Simulation summary

formula, symmetry, system, functional, remark, result
gaseous Co(EtCp)(OH), -, name: (ethylcyclopentadienyl)(hydroxo)cobalt, G0W0@ωB97X-D3(BJ)//ωB97X-D3(BJ), not checked against measurements, "binding energy of occupied level 31, counted from the highest, with levels of like energy grouped 17.9 eV; binding energy of occupied level 32, counted from the highest, with levels of like energy grouped 18.3 eV; binding energy of occupied level 33, counted from the highest, with levels of like energy grouped 20.6 eV; binding energy of occupied level 34, counted from the highest, with levels of like energy grouped 22.6 eV; binding energy of occupied level 35, counted from the highest, with levels of like energy grouped 24.8 eV; binding energy of occupied level 36, counted from the highest, with levels of like energy grouped 27.3 eV"
W on Ni's site in amorphous Ni55W45, -, mean over sites, PBEsol on r2SCAN geometries, not checked against measurements; a learned potential made the glass; only 2 sites gave a value; sites were chosen for an easy hop of the host's atom, "Eb(solute–V_Ni), neighbouring pair, positive for attraction -0.03 eV"
substitutional fluorine impurity (F_O) in amorphous InGaZnO₄, -, "O site with d(O–Zn) = 1.91 Å and d(O–In) = 2.16, 2.16, 2.29 Å in the defect-free cell", DD-PBE0, a learned potential made the glass; not checked against measurements; one site in one model, "Fermi level, counted upwards from the conduction band minimum, at which the ion takes two electrons and parts into a neutral O vacancy and a distant ion (charge +1) 0.32 eV"
amorphous oxide with a metal composition of In:Ga:Zn = 2:1:2, -, "O atom (bonded to 2 In and 1 Ga; 3.95 Å from the defect) at an O vacancy holding two H (charge +2; as one H on metal and a hydroxyl; the missing O was bonded to 1 In, 1 Ga and 1 Zn; nearest metals Ga at 1.7 Å, In at 2.3 Å, Zn at 2.4 Å, In at 3.3 Å and Zn at 3.4 Å)", r²SCAN, such values missed their lab check; a learned potential made the glass, oxygen-17 quadrupolar coupling C_Q 5.58 MHz; quadrupolar asymmetry 0.69
ordered Hf₀.₅Zr₀.₅O₂, "Pc, monoclinic", "aluminum-tungsten pair (Al_Zr–W_Hf), polar orthorhombic phase, Hf and Zr in alternate (001) planes, charge 0, spin 1/2, about C1 symmetry, nucleus: Al with 5 O at 1.81 to 2.06 Å, part of the defect, 3.86 Å from the atom with the most spin", HSE06, -, ²⁷Al nuclear quadrupole coupling constant (NQCC) 6.93 MHz; η_EFG 0.72; atomic spin population (Voronoi partitioning) 0.000 electrons
ferroelectric o-phase (Pca21) ZrO₂ (001) layer between two grounded Mo (110) contacts, -, "8 cation planes thick, bcc Mo strained to fit the film, abrupt single-domain model, polarization counted from cubic fluorite, with 1/2 H added for each outermost cation at its top interface, polarized away from the top interface", LDA on r2SCAN+rVV10 geometries, not checked against measurements, Δ(E_CBM − EF) at the top interface relative to the stoichiometric termination 0.13 eV
amorphous In-Ga-Zn oxide (In:Ga:Zn = 3:1:1), -, "O atom (bonded to 2 In and 1 Ga; 2.51 Å from the defect) at an O vacancy with one H 3.6 Å away (charge -1; as H on metal; the missing O was bonded to 3 In; the metals nearest to the vacant site are Ga at 1.7 Å, In at 1.7 Å, In at 2.3 Å, In at 3.1 Å and In at 3.1 Å)", r²SCAN, "not checked against measurements; a learned potential made the glass; it may ionize in a larger cell; metals trap two of the electrons, and in HSE06 such forms are almost never as stable as charge +1; without the cell's charged background, about 0.2 eV higher per unit of positive charge; with the core hole its sign may differ", "O 1s binding energy shift in the initial-state approximation, relative to the O mean in the pristine film -0.12 eV; initial-state O 1s core-level binding energy shift relative to the same atom in the defect-free structure 0.06 eV"
ordered In₀.₅Al₀.₅P, "P-4m2, tetragonal", "chlorine-for-phosphorus substitution, using elemental reference phases for the atomic chemical potentials", r2SCAN with HSE06 band edges, not checked against measurements, formation energy (EF = Eg/2) 0.66 eV; stable charge state q at midgap EF 2 e